Computed values

With PBEsol+DMFT, we obtain for Te substituting for Cl in PdSe6Cl2 [P21/c] (25% Te) a largest lasting magnetic moment of any d shell in the paramagnetic regime of 0.065 Bohr magnetons and a maximum equal-time d-shell moment of 0.849 Bohr magnetons.

With HISS, we obtain for the (11-20) surface of LaZrNi2Ge2 [P-3m1] (8.3 Å film) (remark: doubtful: it includes the strain energy of another functional's geometry) an E_surf of 1.75 J m-2.

Calculations on the (11-20) surface plane of magnesium titanium nitride MgTiN₂ [#166] (slab thickness = 13.5 Å) with LDA yield a CBM depth below vacuum of 3.78 eV.

Calculations on an atomically thin sheet of Sb₂SSeTe [#12] (1-layer) with r²SCAN+D3(BJ) yield an energy of cleavage of 0.30 J m-2.

With r2SCAN, we obtain for Ta2Si3C5 [Cm] a volume per atom of 11.8 Å^3/atom.

With r²SCAN+D3(BJ), we obtain for a neutral tantalum monovacancy (site 1 of 2) in Ta₂Sn₃SSe₉ [#156] (supercell of 45 atoms) a mean radial shift ⟨Δr⟩ of the defect's first neighbours (negative if inward) of -0.023 angstrom and a largest displacement of a host atom of 0.191 angstrom.

Calculations on MgSc₂Sn₂ intermetallic [#127] with PET-MAD-S 1.6 (machine-learned potential) yield a B0 of 67 GPa.

With HSE06, we obtain for the (110) surface plane of CoPtNi₃Al₃ intermetallic [#99] (slab thickness = 10.0 Å) an electronic DOS in a window of about ±0.2 eV centered on the Fermi energy of 0.334 states/eV per atom.

Calculations on an atomically thin sheet of MoReS₃Se [#8] (1-layer) with r²SCAN+D3(BJ) yield an enthalpy of formation of -0.58 eV per atom.

With PBEsol, we obtain for Y₃Ru₂Ni intermetallic [#123] an electronic DOS in a window of about ±0.4 eV centered on the Fermi energy of 0.530 states/eV per atom.

With r2SCAN, we obtain for a carbon atom occupying an oxygen lattice site in copper indium oxide Cu₆InO₈ [#225] (C doping level: 12.5%) a lattice parameter a of 9.161 angstrom, a mean dopant-site bond length (CN = 3) of 1.870 angstrom and a change in cell volume per atom of 1.025 %.

With r²SCAN-L, we obtain for neutral hafnium on the niobium site (site 2 of 3) in hafnium niobium aluminum carbide HfNb₆AlC₄ [#187] (48-atom host supercell, chemical potentials taken from the elemental phases) (remark: doubtful: it includes the strain energy of another functional's geometry) a formation energy of -0.44 eV.

With PBEsol, we obtain for a strontium atom occupying a barium lattice site (6-fold site) in monoclinic Ba₂TiO₄ (sublattice concentration 1/8) an energy of substitution of 0.07 eV.

Calculations on the (10-10) surface of CoPtCu4 [P-3m1] (9.0 Å film) with HSE12s yield a magnetic moment per atom of 0.35 μ_B/atom.

Calculations on the yttrium palladium bismuth antimonide Y₂Pd₁₂BiSb [#139] with rSCAN yield an electronic DOS in a window of about ±0.4 eV centered on the Fermi energy of 0.422 states/eV per atom.

Calculations on a phosphorus atom occupying an arsenic lattice site (8-fold site) in Sr₂Ag₄SbAs₃ [#21] (sublattice concentration 1/9) with r2SCAN yield an electronic DOS in a window of about ±0.4 eV centered on the Fermi energy of 0.240 states/eV per atom.